Compound, Space group, System, Theory, Remark, Result
KTiO2, R-3m, (0001) surface, RPBE, -, DFT (RPBE) adsorption energy for H* -0.04 eV; ΔE_OH* (RPBE) -1.24 eV; RPBE-calculated ΔE_ads(H) − ΔE_ads(OH) 1.20 eV
cubic Rh4Te4Zr3, "P-43m, no. 215", (100) surface, RPBE, -, DFT (RPBE) adsorption energy for H* -0.63 eV
Cu2NiGe, Pmmn, "(010) surface, slab: large", RPBE, -, DFT (RPBE) adsorption energy for H* -0.36 eV; DFT (RPBE) adsorption energy for S* -0.94 eV; hydrogen adsorption energy minus sulfur adsorption energy calculated with the RPBE functional 0.58 eV
rhombohedral N2ScTi, "R-3m, no. 166", "(10-14) surface, slab: large", RPBE, -, DFT (RPBE) adsorption energy for H* 0.57 eV
tetragonal Ni2Sc2SnTe, "I-42d, no. 122", -, RPBE, -, DFT (RPBE) adsorption energy for H* -0.59 eV
tetragonal Ge2NaNi2, "I-42m, no. 121", (213) surface, RPBE, -, DFT (RPBE) adsorption energy for H* -0.55 eV; ΔE_OH* (RPBE) -0.86 eV; RPBE-calculated ΔE_ads(H) − ΔE_ads(OH) 0.31 eV
tetragonal ruthenium monosilicide, "I4/mmm, no. 139", "(107) surface, slab: large", RPBE, -, DFT (RPBE) adsorption energy for H* -0.61 eV
hexagonal Mg3Sc2Sn3, "P6_3/mcm, no. 193", "(10-12) surface, slab: large", RPBE, -, DFT (RPBE) adsorption energy for H* -0.15 eV
AuIn3As2Te2, P-4m2, (001) surface, RPBE, relaxed again to a volume 9% larger than its try's, DFT (RPBE) adsorption energy for H* 1.32 eV
rhombohedral Al4B12Co26LiNi14Pr, "R3m, no. 160", (0001) surface, RPBE, -, DFT (RPBE) adsorption energy for H* -0.60 eV
monoclinic Cu11Ga4Zn, "Cm, no. 8", -, RPBE, relaxed again to a volume 8% larger than its try's, DFT (RPBE) adsorption energy for H* -0.06 eV; ΔE_CH3* (RPBE) 0.98 eV; RPBE-calculated ΔE_ads(H) − ΔE_ads(CH3) -1.04 eV
hexagonal As2La2Pt, "P6_3/mmc, no. 194", (11-28) surface, RPBE, -, DFT (RPBE) adsorption energy for H* -0.19 eV; ΔE_CO* (RPBE) -1.19 eV; RPBE-calculated ΔE_ads(H) − ΔE_ads(CO) 1.00 eV
monoclinic BIr3Y, "Cm, no. 8", (110) surface, RPBE, -, DFT (RPBE) adsorption energy for H* -1.07 eV; ΔE_NH2* (RPBE) -1.09 eV; RPBE-calculated ΔE_ads(H) − ΔE_ads(NH2) 0.02 eV
rhombohedral AuNi2Sn4, "R-3m, no. 166", "(10-11) surface, slab: large", RPBE, -, DFT (RPBE) adsorption energy for H* 0.08 eV; ΔE_CO* (RPBE) -0.72 eV; RPBE-calculated ΔE_ads(H) − ΔE_ads(CO) 0.80 eV
orthorhombic Pd2Rh2Zr, "Cmmm, no. 65", (010) surface, RPBE, -, DFT (RPBE) adsorption energy for H* -0.23 eV; ΔE_OH* (RPBE) 0.58 eV; RPBE-calculated ΔE_ads(H) − ΔE_ads(OH) -0.81 eV
orthorhombic Cu2La2Ni, "Cmcm, no. 63", (010) surface, RPBE, -, DFT (RPBE) adsorption energy for H* -0.60 eV; ΔE_NH2* (RPBE) -0.81 eV; RPBE-calculated ΔE_ads(H) − ΔE_ads(NH2) 0.21 eV
Cr4GaB4, Immm, (001) surface, RPBE, -, DFT (RPBE) adsorption energy for H* -0.13 eV; DFT (RPBE) adsorption energy for S* -1.48 eV; hydrogen adsorption energy minus sulfur adsorption energy calculated with the RPBE functional 1.35 eV
tetragonal O5Sc4, "I4/m, no. 87", (001) surface, RPBE, -, DFT (RPBE) adsorption energy for H* -0.44 eV
marcasite-type RuP2, Pnnm, (101) surface, RPBE, -, DFT (RPBE) adsorption energy for H* -0.46 eV
milotaite (PdSbSe), -, (100) surface, RPBE, -, DFT (RPBE) adsorption energy for H* 0.28 eV
orthorhombic Al2NiPt6, "Fmmm, no. 69", (010) surface, RPBE, -, DFT (RPBE) adsorption energy for H* -0.27 eV; ΔE_OH* (RPBE) 0.81 eV; RPBE-calculated ΔE_ads(H) − ΔE_ads(OH) -1.08 eV
cubic Al2FeNi, "Fm-3m, no. 225", (110) surface, RPBE, -, DFT (RPBE) adsorption energy for H* -0.46 eV
tetragonal Al5Ir6Zn, "P4/mmm, no. 123", (001) surface, RPBE, -, DFT (RPBE) adsorption energy for H* -0.60 eV; ΔE_OH* (RPBE) -0.30 eV; RPBE-calculated ΔE_ads(H) − ΔE_ads(OH) -0.30 eV
triclinic Co2Ga4GeZn, "P-1, no. 2", -, RPBE, -, DFT (RPBE) adsorption energy for H* 0.01 eV
orthorhombic Mg5Pd6Si, "Cmmm, no. 65", (010) surface, RPBE, -, DFT (RPBE) adsorption energy for H* -0.29 eV
trigonal PZn2, "P-3m1, no. 164", (10-11) surface, RPBE, -, DFT (RPBE) adsorption energy for H* 0.24 eV; ΔE_OH* (RPBE) 0.13 eV; RPBE-calculated ΔE_ads(H) − ΔE_ads(OH) 0.11 eV
Na3Zr12C8O8, R-3m, "(0001) surface, slab: large", RPBE, -, DFT (RPBE) adsorption energy for H* -0.26 eV
trigonal dicopper selenide, "P-3m1, no. 164", "(0001) surface, slab: large", RPBE, -, DFT (RPBE) adsorption energy for H* 0.90 eV; ΔE_CO* (RPBE) -0.53 eV; RPBE-calculated ΔE_ads(H) − ΔE_ads(CO) 1.43 eV
TiCrIn5, Cmmm, "(130) surface, slab: large", RPBE, -, DFT (RPBE) adsorption energy for H* -0.36 eV
orthorhombic Ni2Pt, "Immm, no. 71", "(101) surface, slab: large", RPBE, -, DFT (RPBE) adsorption energy for H* -0.30 eV; DFT (RPBE) adsorption energy for O* 0.85 eV; hydrogen adsorption energy minus oxygen adsorption energy calculated with the RPBE functional -1.16 eV
monoclinic Cr3Se5, "P2/m, no. 10", "(001) surface, slab: large", RPBE, -, DFT (RPBE) adsorption energy for H* -0.21 eV; ΔE_OH* (RPBE) 0.96 eV; RPBE-calculated ΔE_ads(H) − ΔE_ads(OH) -1.18 eV
monoclinic CuMn3PbPd5, "C2/m, no. 12", "(001) surface, slab: large", RPBE, -, DFT (RPBE) adsorption energy for H* -0.05 eV; DFT (RPBE) adsorption energy for S* -0.47 eV; hydrogen adsorption energy minus sulfur adsorption energy calculated with the RPBE functional 0.42 eV